DFT results

Compound  Method  Remark  Result  measured
Al0.25Ga0.75Sb/Al0.875Ga0.125Sb on Al0.875Ga0.125Sb(001)  HSE06 with spin–orbit coupling  -  electron barrier from the first layer into the second 0.358 eV; hole barrier from the first layer into the second 0.318 eV; calculated first layer's gap 0.793 eV; calculated second layer's gap 1.47 eV  -
ZnxCd1−xSe (x = 0.1875)/Cd0.875Mg0.125S0.625Se0.375 heterojunction grown on Zn0.125Cd0.875Se(001)  HSE06 with spin–orbit coupling  -  electron barrier from the first layer into the second 0.127 eV; hole barrier from the first layer into the second 0.285 eV; calculated first layer's gap 1.48 eV; calculated second layer's gap 1.89 eV  -
β-AlIn0.5Ga0.5O3/β-Al0.75In0.5Ga0.75O3 on β-In0.5Ga1.5O3(001)  a dielectric-dependent hybrid with spin–orbit coupling  -  electron barrier from the first layer into the second -0.0482 eV; calculated first layer's gap 4.99 eV; calculated second layer's gap 4.78 eV  -
GaAs1−xSbx (x = 0.4375)/InxAl1−xAs (x = 0.125) heterojunction grown on GaAs0.5625Sb0.4375(110)  HSE06 with spin–orbit coupling  -  electron barrier from the first layer into the second 0.332 eV; hole barrier from the first layer into the second 0.779 eV; calculated first layer's gap 0.747 eV; calculated second layer's gap 1.86 eV  -
In0.9375Al0.0625As0.875Sb0.125/In0.3125Al0.6875As0.6875Sb0.3125 heterojunction grown on GaSb(001)  HSE06 with spin–orbit coupling  -  electron barrier from the first layer into the second 0.875 eV; hole barrier from the first layer into the second 0.0395 eV; calculated first layer's gap 0.250 eV; calculated second layer's gap 1.17 eV  -
AlAs/GaAs heterojunction grown on In0.175Ga0.825As(001)  HSE06 with spin–orbit coupling  -  electron barrier from the first layer into the second -0.184 eV; hole barrier from the first layer into the second -0.601 eV; calculated first layer's gap 1.90 eV; calculated second layer's gap 1.11 eV  the interface of GaAs with AlAs: conduction band offset 0.29 eV (AlAs's edge is the higher, 300 K), valence band offset 0.5 eV (GaAs's edge is the higher)
ZnxCd1−xSe (x = 0.125)/CdSe heterojunction grown on GaSb(110)  HSE06 with spin–orbit coupling  -  electron barrier from the first layer into the second -0.0163 eV; hole barrier from the first layer into the second 0.00959 eV; calculated first layer's gap 1.40 eV; calculated second layer's gap 1.39 eV  -
InAs/InxGa1−xAs (x = 0.625) heterojunction grown on InAs(001)  HSE06 with spin–orbit coupling  -  electron barrier from the first layer into the second 0.0333 eV; hole barrier from the first layer into the second -0.136 eV; calculated first layer's gap 0.300 eV; calculated second layer's gap 0.197 eV  -
Ge/Si0.6875Ge0.3125 on Ge(001)  HSE06 with spin–orbit coupling  -  electron barrier from the first layer into the second -0.518 eV; hole barrier from the first layer into the second 0.371 eV; calculated first layer's gap 0.716 eV; calculated second layer's gap 0.568 eV  -
GaAs0.3125Sb0.6875/Al0.875Ga0.125As0.4375Sb0.5625 on In0.25Ga0.75As(001)  HSE06 with spin–orbit coupling  -  electron barrier from the first layer into the second 0.0199 eV; hole barrier from the first layer into the second 0.525 eV; calculated first layer's gap 0.727 eV; calculated second layer's gap 1.27 eV  -
Al0.9375Ga0.0625Sb/Al0.125Ga0.875Sb on InAs(110)  HSE06 with spin–orbit coupling  -  electron barrier from the first layer into the second -0.261 eV; hole barrier from the first layer into the second -0.343 eV; calculated first layer's gap 1.34 eV; calculated second layer's gap 0.741 eV  -
GaAs0.9375Sb0.0625/GaAs0.3125P0.6875 on AlAs(001)  HSE06 with spin–orbit coupling  -  electron barrier from the first layer into the second 0.236 eV; hole barrier from the first layer into the second 0.264 eV; calculated first layer's gap 1.12 eV; calculated second layer's gap 1.62 eV  -
ZnxCd1−xSe (x = 0.5625)/Zn0.8125Cd0.125Mg0.0625Se0.75Te0.25 heterojunction grown on Zn0.75Cd0.25Se(001)  HSE06 with spin–orbit coupling  -  electron barrier from the first layer into the second 0.389 eV; hole barrier from the first layer into the second -0.335 eV; calculated first layer's gap 1.79 eV; calculated second layer's gap 1.84 eV  -
In0.1875Ga0.8125As0.1875Sb0.8125/AlxGa1−xSb (x = 0.125) heterojunction grown on In0.1875Ga0.8125Sb(001)  HSE06 with spin–orbit coupling  -  electron barrier from the first layer into the second 0.347 eV; hole barrier from the first layer into the second 0.00521 eV; calculated first layer's gap 0.205 eV; calculated second layer's gap 0.557 eV  -
InxAl1−xAs (x = 0.875)/In0.4375Al0.1875Ga0.375As heterojunction grown on In0.75Al0.25As(001)  HSE06 with spin–orbit coupling  -  electron barrier from the first layer into the second 0.153 eV; hole barrier from the first layer into the second -0.0154 eV; calculated first layer's gap 0.581 eV; calculated second layer's gap 0.719 eV  -
GaAs1−xSbx (x = 0.625)/In0.4375Al0.25Ga0.3125As0.4375Sb0.5625 heterojunction grown on GaSb(001)  HSE06 with spin–orbit coupling  -  electron barrier from the first layer into the second 0.161 eV; hole barrier from the first layer into the second 0.246 eV; calculated first layer's gap 0.254 eV; calculated second layer's gap 0.661 eV  -
Si0.15625Ge0.84375/Si0.8125Ge0.0625Sn0.125 on Si(110)  HSE06 with spin–orbit coupling  -  electron barrier from the first layer into the second -0.350 eV; hole barrier from the first layer into the second 0.295 eV; calculated first layer's gap 0.362 eV; calculated second layer's gap 0.308 eV  -
β-(AlxIn1−x)2O3 (x = 0.75)/β-Al0.25In0.5Ga1.25O3 heterojunction grown on β-Ga2O3(010)  a dielectric-dependent hybrid with spin–orbit coupling  -  electron barrier from the first layer into the second -1.12 eV; calculated first layer's gap 6.08 eV; calculated second layer's gap 4.58 eV  -
AlSb/In0.875Al0.125As on AlSb(001)  HSE06 with spin–orbit coupling  -  electron barrier from the first layer into the second -1.32 eV; hole barrier from the first layer into the second 0.129 eV; calculated first layer's gap 1.54 eV; calculated second layer's gap 0.349 eV  -
InxGa1−xAs (x = 0.625)/InxGa1−xP (x = 0.9375) heterojunction grown on In0.5Ga0.5As(001)  HSE06 with spin–orbit coupling  -  electron barrier from the first layer into the second 0.372 eV; hole barrier from the first layer into the second 0.479 eV; calculated first layer's gap 0.542 eV; calculated second layer's gap 1.39 eV  -
AlAs0.4375Sb0.5625/InP on InP(110)  HSE06 with spin–orbit coupling  -  electron barrier from the first layer into the second -0.533 eV; hole barrier from the first layer into the second 0.518 eV; calculated first layer's gap 1.40 eV; calculated second layer's gap 1.38 eV  -
InxGa1−xAs (x = 0.4375)/InP heterojunction grown on InP(110)  HSE06 with spin–orbit coupling  -  electron barrier from the first layer into the second 0.324 eV; hole barrier from the first layer into the second 0.459 eV; calculated first layer's gap 0.601 eV; calculated second layer's gap 1.38 eV  -
GaAs/InxAl1−xAs (x = 0.125) heterojunction grown on GaAs(001)  HSE06 with spin–orbit coupling  -  electron barrier from the first layer into the second 0.135 eV; hole barrier from the first layer into the second 0.429 eV; calculated first layer's gap 1.30 eV; calculated second layer's gap 1.87 eV  -
AlAs/AlP heterojunction grown on AlAs0.3125P0.6875(001)  HSE06 with spin–orbit coupling  -  electron barrier from the first layer into the second -0.232 eV; hole barrier from the first layer into the second 0.586 eV; calculated first layer's gap 1.77 eV; calculated second layer's gap 2.13 eV  -
InP/HgxZn1−xSe (x = 0.5) heterojunction grown on InP(110)  HSE06 with spin–orbit coupling  this method failed a lab check: barrier for electrons  electron barrier from the first layer into the second -0.574 eV  -
ZnxCd1−xTe (x = 0.3125)/ZnxCd1−xTe (x = 0.8125) heterojunction grown on Zn0.375Cd0.625Te(001)  HSE06 with spin–orbit coupling  -  electron barrier from the first layer into the second 0.253 eV; hole barrier from the first layer into the second -0.0887 eV; calculated first layer's gap 1.40 eV; calculated second layer's gap 1.57 eV  -
Zn0.1875Cd0.8125S/In0.125Al0.0625Ga0.8125As on Ge(110)  HSE06 with spin–orbit coupling  this method failed a lab check: barrier for electrons  electron barrier from the first layer into the second 0.412 eV  -
Cd0.25Zn0.75O/Cd0.0625Zn0.9375O on ZnO(0001)  HSE06 with spin–orbit coupling  -  electron barrier from the first layer into the second 0.394 eV; calculated first layer's gap 1.86 eV; calculated second layer's gap 2.29 eV  -
GaAs/Al0.8125Ga0.1875As0.125P0.875 heterojunction grown on GaAs(001)  HSE06 with spin–orbit coupling  -  electron barrier from the first layer into the second -0.196 eV; hole barrier from the first layer into the second 0.735 eV; calculated first layer's gap 1.30 eV; calculated second layer's gap 1.84 eV  -
ZnxCd1−xSe (x = 0.25)/Zn0.4375Cd0.125Mg0.4375Se heterojunction grown on Zn0.25Cd0.75Se(001)  HSE06 with spin–orbit coupling  -  electron barrier from the first layer into the second 0.665 eV; hole barrier from the first layer into the second 0.241 eV; calculated first layer's gap 1.54 eV; calculated second layer's gap 2.44 eV  -
β-Al0.25In0.25Ga1.5O3/β-AlxIn1−xGaO3 (x = 0.5) heterojunction grown on β-In0.5Ga1.5O3(−201)  a dielectric-dependent hybrid with spin–orbit coupling  -  electron barrier from the first layer into the second 0.173 eV; calculated first layer's gap 4.64 eV; calculated second layer's gap 4.59 eV  -
In0.6875Al0.3125As0.4375P0.5625/In0.5Al0.4375Ga0.0625As heterojunction grown on In0.875Al0.125P(110)  HSE06 with spin–orbit coupling  -  electron barrier from the first layer into the second -0.0649 eV; hole barrier from the first layer into the second -0.175 eV; calculated first layer's gap 1.59 eV; calculated second layer's gap 1.35 eV  -